* HfRe<sub>2</sub> (space group P6<sub>3</sub>/mmc, #194), v<sub>Re</sub><sup>0</sup> center (site 1 of 2), 36-atom supercell, Re-rich conditions: PBEsol formation enthalpy 3.3 eV
* HfSSi (100) (space group P4/nmm, #129), 8.8 Å thick film: PBEsol surface energy per unit area 1.8 J m⁻²
* AgAu (space group P4/mmm, #123): PET-OMAD-S (machine-learned potential) arithmetic mean of the Voigt and Reuss shear moduli 38.04 GPa, E<sub>Hill</sub> 104.3 GPa, mixing energy relative to Au and Ag in the Fm-3m structure -58.10 meV/atom
* NNbTa (11-20) (space group P3m1, #156), 6.2 Å thick film: r2SCAN electronic density of states near the Fermi level (within about 0.2 eV) 0.688 states/eV per atom